According to r²SCAN, intermetallic Ca$_{2}$Pd$_{3}$PtAl$_{4}$ [#115] has an interband ε2 (3 eV) of 4.7 and an interband ε2 (5 eV) of 5.4.
According to r²SCAN, Hf2RhAs [P21/m] has an interband ε2 (0.5 eV) of 52, an interband ε2 (0.75 eV) of 29, an interband ε2 (1 eV) of 24, an interband ε2 (1.25 eV) of 25, an interband ε2 (1.5 eV) of 20 and an interband ε2 (2 eV) of 16.
At the r²SCAN level, scandium ruthenium arsenide (ScRu$_{6}$As$_{4}$) [#187] shows an interband ε2 (0.5 eV) of 31, an interband ε2 (0.75 eV) of 46, an interband ε2 (1 eV) of 37, an interband ε2 (1.25 eV) of 33, an interband ε2 (1.5 eV) of 31 and an interband ε2 (2 eV) of 25.
At the r²SCAN level, yttrium indium silicide (Y$_{2}$InSi$_{2}$) [#127] shows an interband ε2 (3 eV) of 20 and an interband ε2 (5 eV) of 9.2.
At the r²SCAN level, intermetallic Ti$_{2}$MoSn [#63] shows an interband ε2 (3 eV) of 21 and an interband ε2 (5 eV) of 9.2.
According to r²SCAN, intermetallic Sc$_{2}$HfPd$_{5}$ [#55] has an interband ε2 (3 eV) of 10 and an interband ε2 (5 eV) of 13.
At the r²SCAN+rVV10 level, Sc2SbTe [P63/mmc] shows an interband ε2 (3 eV) of 9.3 and an interband ε2 (5 eV) of 9.0.
According to r²SCAN, hafnium rhodium phosphide (HfRh$_{5}$P) [#123] has an interband ε2 (0.5 eV) of 68, an interband ε2 (0.75 eV) of 51, an interband ε2 (1 eV) of 33, an interband ε2 (1.25 eV) of 27, an interband ε2 (1.5 eV) of 22 and an interband ε2 (2 eV) of 19.
According to r²SCAN, intermetallic NbW$_{2}$Mo$_{3}$ [#65] has an interband ε2 (3 eV) of 21 and an interband ε2 (5 eV) of 24.
At the r²SCAN level, intermetallic Y$_{2}$Pt$_{3}$AgSn$_{4}$ [#115] shows an interband ε2 (0.5 eV) of 33, an interband ε2 (0.75 eV) of 26, an interband ε2 (1 eV) of 23, an interband ε2 (1.25 eV) of 18, an interband ε2 (1.5 eV) of 14 and an interband ε2 (2 eV) of 16.
According to r²SCAN, Zr2IrPt5 [Pbam] has an interband ε2 (3 eV) of 30 and an interband ε2 (5 eV) of 11.
At the r²SCAN level, intermetallic LaY$_{5}$Al$_{4}$ [#123] shows an interband ε2 (0.5 eV) of 42, an interband ε2 (0.75 eV) of 32, an interband ε2 (1 eV) of 32, an interband ε2 (1.25 eV) of 33, an interband ε2 (1.5 eV) of 35 and an interband ε2 (2 eV) of 27.
At the r²SCAN level, Ge2SbO6 [C2/c] shows an interband ε2 (3 eV) of 1.0 and an interband ε2 (5 eV) of 1.1.
At the r²SCAN level, Y4RuAl12 [Im-3m] shows an interband ε2 (3 eV) of 18 and an interband ε2 (5 eV) of 10.
At the r²SCAN level, Mn2Fe2Ni2GaAl [P-4m2] shows an interband ε2 (0.5 eV) of 68, an interband ε2 (0.75 eV) of 44, an interband ε2 (1 eV) of 35, an interband ε2 (1.25 eV) of 24, an interband ε2 (1.5 eV) of 23 and an interband ε2 (2 eV) of 19.
At the r²SCAN level, niobium tungsten boride (Nb$_{3}$W$_{2}$B$_{6}$) [#65] shows an interband ε2 (3 eV) of 15 and an interband ε2 (5 eV) of 13.